Computed values

compound & space group & method & magnetic moment per atom [μB/atom] \\
\hline
pyrophanite (manganese titanate) & R-3 & vdW-DF2 & 0.00 \\